DFT results

Task: estimate the r2SCAN+rVV10 result for the reaction O-AlMeCl* + H2O → O-AlMe(OH)* + HCl (co-reactant's ligand exchange; following O-H* + AlMe2Cl → O-AlMeCl* + CH4; the grafted Al is bonded to one O and one OH of the surface) on hydroxylated α-cristobalite SiO2(101) (single silanols, 4.9 OH/nm²) (A_cell = 1.63 nm²) (remark: this method missed its lab check on barriers; a higher saddle may lie on the way).
Answer: activation barrier (from the adsorbed state) 1.29 eV, transition-state energy (relative to the separated reactants) 0.14 eV and reverse barrier (from an intermediate) 0.36 eV